First-principles data

Formula  System  Method  Remark  Result
gas-phase reaction GeMe3(iPr-amd) → GeMe3 + iPr-amd  iPr-amd: N,N'-diisopropylacetamidinato  ωB97M(2)//PBE0-D3(BJ)  not checked against measurements  bond dissociation enthalpy at 298 K 328.1 kJ/mol
gas-phase reaction GaF2(OH) → GaF2 + OH  -  r2SCAN-D4//PBE0-D3(BJ)  not checked against measurements  bond dissociation enthalpy at 298 K 398.4 kJ/mol
the gas-phase reaction GaMe2(NEt2) → GaMe(NEt2) + Me  -  ωB97M-V//PBE0-D3(BJ)  not checked against measurements  bond dissociation enthalpy at 298 K 323.7 kJ/mol; Gibbs energy of reaction at 298 K and 1 bar 276 kJ/mol; Gibbs energy of reaction at 500 K and 1 bar 242 kJ/mol; Gibbs energy of reaction at 700 K and 1 bar 208 kJ/mol
the gas-phase reaction AlBr3(NHMe2) → AlBr3 + HNMe2  -  CCSD(T)//PBE0-D3(BJ)  -  bond dissociation enthalpy at 298 K 180.9 kJ/mol
the gas-phase reaction Co(CO)2(NO)(PMe3) → Co(CO)2(NO) + PMe3  -  ωB97M-V//PBE0-D3(BJ)  this method missed its lab check; the functionals disagree widely; spin-contaminated  bond dissociation enthalpy at 298 K 151.3 kJ/mol; Gibbs energy of reaction at 298 K and 1 bar 99 kJ/mol; Gibbs energy of reaction at 500 K and 1 bar 60 kJ/mol; Gibbs energy of reaction at 700 K and 1 bar 23 kJ/mol
gas-phase reaction AsH2(OEt) → AsH2 + OEt  -  r2SCAN-D4//PBE0-D3(BJ)  not checked against measurements  bond dissociation enthalpy at 298 K 255.3 kJ/mol
the gas-phase reaction AsH2(vinyl) → AsH2 + vinyl  -  r2SCAN-D4//PBE0-D3(BJ)  not checked against measurements  bond dissociation enthalpy at 298 K 276.8 kJ/mol
gas-phase reaction Ti(NMe2)3(hmds) → Ti(NMe2)3 + hmds  hmds: bis(trimethylsilyl)amido  PBE0-D3(BJ)  not checked against measurements  bond dissociation enthalpy at 298 K 400.4 kJ/mol; reaction entropy at 298 K and 1 bar 236 J/(mol K)
the gas-phase reaction GaI → Ga + I  -  ωB97M(2)//PBE0-D3(BJ)  not checked against measurements; spin-orbit coupling is treated only roughly  bond dissociation enthalpy at 298 K 332.1 kJ/mol
the gas-phase reaction Zr(NMe2)3(NiPr2) → Zr(NMe2)3 + NiPr2  -  PBE0-D3(BJ)  not checked against measurements  bond dissociation enthalpy at 298 K 354.3 kJ/mol; reaction entropy at 298 K and 1 bar 202 J/(mol K)
the gas-phase reaction Zn(CF3)Cl → ZnCl + CF3  -  ωB97M-V//PBE0-D3(BJ)  this method missed its lab check  bond dissociation enthalpy at 298 K 302.9 kJ/mol; Gibbs energy of reaction at 298 K and 1 bar 254 kJ/mol; Gibbs energy of reaction at 500 K and 1 bar 220 kJ/mol; Gibbs energy of reaction at 700 K and 1 bar 186 kJ/mol
gas-phase reaction Sn(vinyl)4 → Sn(vinyl)3 + vinyl  -  r2SCAN-D4//PBE0-D3(BJ)  not checked against measurements  bond dissociation enthalpy at 298 K 285.1 kJ/mol
gas-phase reaction WF4Cl2 → WF4Cl + Cl  -  PBE0-D3(BJ)  -  bond dissociation enthalpy at 298 K 289.2 kJ/mol; reaction entropy at 298 K and 1 bar 158 J/(mol K)
gas-phase reaction TaF5(AsH3) → TaF5 + AsH3  -  r2SCAN-D4//PBE0-D3(BJ)  not checked against measurements  bond dissociation enthalpy at 298 K 38.7 kJ/mol
gas-phase reaction IrCp(CO)2 → Ir(CO)2 + Cp  -  CCSD(T)//PBE0-D3(BJ)  not checked against measurements; spin-orbit coupling is treated only roughly  bond dissociation enthalpy at 298 K 401.2 kJ/mol
the gas-phase reaction AuMe(NMe3) → AuMe + NMe3  -  ωB97M-V//PBE0-D3(BJ)  this method missed its lab check  bond dissociation enthalpy at 298 K 133.0 kJ/mol; Gibbs energy of reaction at 298 K and 1 bar 88 kJ/mol; Gibbs energy of reaction at 500 K and 1 bar 57 kJ/mol; Gibbs energy of reaction at 700 K and 1 bar 26 kJ/mol
gas-phase reaction GaCl → Ga + Cl  -  CCSD(T)//PBE0-D3(BJ)  not checked against measurements  bond dissociation enthalpy at 298 K 453.9 kJ/mol
gas-phase reaction SbCl3(OMe2) → SbCl3 + Me2O  -  ωB97M(2)//PBE0-D3(BJ)  not checked against measurements; a ligand is only loosely held  bond dissociation enthalpy at 298 K 36.8 kJ/mol
gas-phase reaction RhCp(CO)(OH2) → RhCp(CO) + H2O  -  ωB97M-V//PBE0-D3(BJ)  not checked against measurements; a ground state's spin is unsure  bond dissociation enthalpy at 298 K 71.2 kJ/mol; Gibbs energy of reaction at 298 K and 1 bar 31 kJ/mol; Gibbs energy of reaction at 500 K and 1 bar 3 kJ/mol; Gibbs energy of reaction at 700 K and 1 bar -24 kJ/mol
the gas-phase reaction NbCl5(NHMe2) → NbCl5 + HNMe2  -  CCSD(T)//PBE0-D3(BJ)  not checked against measurements  bond dissociation enthalpy at 298 K 124.8 kJ/mol
gas-phase reaction SiCl3(OtBu) → SiCl3 + OtBu  -  ωB97M-V//PBE0-D3(BJ)  not checked against measurements  bond dissociation enthalpy at 298 K 498.1 kJ/mol; Gibbs energy of reaction at 298 K and 1 bar 442 kJ/mol; Gibbs energy of reaction at 500 K and 1 bar 402 kJ/mol; Gibbs energy of reaction at 700 K and 1 bar 362 kJ/mol
gas-phase reaction GaCpCl2 → GaCl2 + Cp  -  CCSD(T)//PBE0-D3(BJ)  not checked against measurements  bond dissociation enthalpy at 298 K 267.6 kJ/mol
gas-phase reaction IrCp(CO)(OH2) → IrCp(CO) + H2O  -  PBE0-D3(BJ)  not checked against measurements; a ground state's spin is unsure  bond dissociation enthalpy at 298 K 75.4 kJ/mol; reaction entropy at 298 K and 1 bar 153 J/(mol K)
gas-phase reaction ZrCl3(Me-amd) → ZrCl2(Me-amd) + Cl  Me-amd: N,N'-dimethylacetamidinato  CCSD(T)//PBE0-D3(BJ)  not checked against measurements  bond dissociation enthalpy at 298 K 456.4 kJ/mol
gas-phase reaction Mo(vtms)(CO)5 → Mo(CO)5 + SiMe3(vinyl)  vtms: vinyltrimethylsilane  CCSD(T)//PBE0-D3(BJ)  -  bond dissociation enthalpy at 298 K 131.2 kJ/mol
gas-phase reaction ReI4 → ReI3 + I  -  CCSD(T)//PBE0-D3(BJ)  a ground state's spin is unsure  bond dissociation enthalpy at 298 K 200.8 kJ/mol
gas-phase reaction Sn(acnac)2 → Sn(acnac) + acnac  acnac: 4-methylamino-3-penten-2-onato  r2SCAN-D4//PBE0-D3(BJ)  not checked against measurements  bond dissociation enthalpy at 298 K 312.0 kJ/mol
the gas-phase reaction BBr3(PMe3) → BBr3 + PMe3  -  CCSD(T)//PBE0-D3(BJ)  -  bond dissociation enthalpy at 298 K 147.4 kJ/mol
the gas-phase reaction HfF3(OH) → HfF3 + OH  -  PBE0-D3(BJ)  not checked against measurements  bond dissociation enthalpy at 298 K 537.9 kJ/mol; reaction entropy at 298 K and 1 bar 143 J/(mol K)
gas-phase reaction GaCl2(dmae) → GaCl2 + dmae  dmae: 2-dimethylaminoethoxo  ωB97M(2)//PBE0-D3(BJ)  not checked against measurements  bond dissociation enthalpy at 298 K 481.1 kJ/mol
the gas-phase reaction W(CO)3 → W(CO)2 + CO  -  CCSD(T)//PBE0-D3(BJ)  -  bond dissociation enthalpy at 298 K 263.8 kJ/mol
gas-phase reaction In(thd) → In + thd  thd: 2,2,6,6-tetramethyl-3,5-heptanedionato  PBE0-D3(BJ)  not checked against measurements; spin-orbit coupling is treated only roughly  bond dissociation enthalpy at 298 K 374.9 kJ/mol; reaction entropy at 298 K and 1 bar 156 J/(mol K)